DFT results

Calculations on an O atom (in a molecule with no bond to the surface; bonded to H and C; accepting 2 H bonds from O, donating an H bond to O) of intact adsorbed MeOH on OH-terminated α-cristobalite SiO₂(101) bearing 4.9 single Si–OH groups per square nanometer (coverage 0.61 per nm²) with r2SCAN on r2SCAN+rVV10 geometries yield a ground-state q_Bader(O) of -1.21 e, a Bader charge of O with the core hole (hole charge included) of -0.72 e and a core-hole-induced increase in the adsorbate's Bader electron count (overestimates CT) of 0.13.
With r2SCAN on r2SCAN+rVV10 geometries, we obtain for a surface O atom (bonded to 2 Zr, and to Hf of the adsorbate; 0.1 Å above the adsorbate-free surface's top heavy atom) beside the adsorbed product of the step HfCl4 → HfCl3* + Cl* on bare monoclinic ZrO2(-111) (coverage 0.75 per nm²) (remark: the product may have lower forms) a ground-state q_Bader(O) of -1.28 e and a Bader charge of O with the core hole (hole charge included) of -0.79 e.
Calculations on a surface O atom (bonded to 2 H and Hf; donating an H bond to O; 1.2 Å below the adsorbate-free surface's top heavy atom) beside reacted Si(nPr)Cl3 (split into C3H7Cl2Si (on O) and Cl (on Hf)) on amorphous HfO₂ with a surface OH density of 6.7 nm⁻² (coverage 0.84 per nm²) with r2SCAN on r2SCAN+rVV10 geometries (remark: one small patch, and a learned potential made the glass; other products may be lower) yield a ground-state q_Bader(O) of -1.32 e and a Bader charge of O with the core hole (hole charge included) of -0.81 e.
With r2SCAN on r2SCAN+rVV10 geometries, we obtain for a surface O atom (bonded to 2 Al, and to Ge of the adsorbate; 0.1 Å above the adsorbate-free surface's top heavy atom) beside reacted GeCl4 (split into Cl3Ge (on Al and O) and Cl (on Al)) on pristine (0001) facet of α-phase Al₂O₃ (coverage 0.73 per nm²) (remark: other products may be lower) a ground-state q_Bader(O) of -1.46 e and a Bader charge of O with the core hole (hole charge included) of -0.88 e.